DFT results

We ran PBEsol0 on K6O2S (space group P-31m, No. 162) (at 3 gigapascals) (remark: without LO-TO splitting) and found that its highest phonon wavenumber at q = 0 (without LO–TO splitting) is 352 cm^-1.

When sodium aluminum sulfide (NaAlS2) (space group C2/c, No. 15) is calculated with r2SCAN (remark: without LO-TO splitting), the highest phonon wavenumber at q = 0 (without LO–TO splitting) is 511 cm^-1.